[SCAN] CsCl-type TlCl: zone-center TO phonon frequency = 48.5 cm⁻¹ [expt.: zone-centre TO phonon 63 cm⁻¹ (infrared reflectivity oscillator fit)]
[r²SCAN+U] hübnerite (MnWO4) (remark: the highest polar mode's): zone-center TO phonon frequency = 850 cm⁻¹
[r²SCAN+D3] CdSiP2 chalcopyrite (remark: the highest polar mode's): zone-center TO phonon frequency = 488 cm⁻¹
[r²SCAN+D4] CsCl-type TlI (Pm-3m): zone-center TO phonon frequency = 24.6 cm⁻¹ [expt.: zone-centre TO phonon 52 cm⁻¹ (CsCl type)]
[revPBE+D3] zircon LuVO4 (remark: the highest polar mode's): zone-center TO phonon frequency = 808 cm⁻¹
[PBE0] ceria (CeO2) (Fm-3m): zone-center TO phonon frequency = 266 cm⁻¹ [expt.: zone-centre TO phonon 274 cm⁻¹ (F1u mode)]
[HSE06] β-MnS: zone-center TO phonon frequency = 279 cm⁻¹
[revPBE] rock salt BaSe: zone-center TO phonon frequency = 93.1 cm⁻¹ [expt.: zone-centre TO phonon 100 cm⁻¹]
[PBE0] cubic BaZrO3 (remark: the highest polar mode's): zone-center TO phonon frequency = 498 cm⁻¹
[rev-vdW-DF2] zinc blende CuCl: zone-center TO phonon frequency = 148 cm⁻¹ [expt.: zone-centre TO phonon 181 cm⁻¹ (single crystal)]
[optB88-vdW] rock salt EuS (Fm-3m): zone-center TO phonon frequency = 206 cm⁻¹ [expt.: zone-centre TO phonon 186.5 cm⁻¹ (cubic, 2 K, IR measurement)]
[PBE+U] palmierite-type Ba3V2O8 (remark: the highest polar mode's): zone-center TO phonon frequency = 840 cm⁻¹
[PBEsol] c-BN: zone-center TO phonon frequency = 1047 cm⁻¹ [expt.: zone-centre TO phonon 130.9 meV (zincblende)]
[vdW-DF2] rock salt KI: zone-center TO phonon frequency = 101 cm⁻¹ [expt.: zone-centre TO phonon 101 cm⁻¹ (table mostly at 300 K)]
[PBE+D3] rutile SnO2 (remark: the highest polar mode's): zone-center TO phonon frequency = 569 cm⁻¹
[PBE+D3] ZnWO4 (P2/c) (remark: the highest polar mode's): zone-center TO phonon frequency = 833 cm⁻¹